First-principles data

r2SCAN meta-GGA run on orthorhombic Nb2MgO4 (No. 57) (remark: has imaginary modes) finished: maximum polar-mode LO frequency ω_LO = 725 cm⁻¹
r2SCAN+U run on tetragonal FeScAs2O8 (No. 119), temperature: 300 K finished: grain-interior phonon thermal conductivity parallel to a at 100 nm grain size = 2.8 W/(m·K), lattice thermal conductivity κ_L of an individual 100 nm crystallite along the b axis = 2.8 W/(m·K), c-axis lattice thermal conductivity of a single 100 nm grain = 3.1 W/(m·K)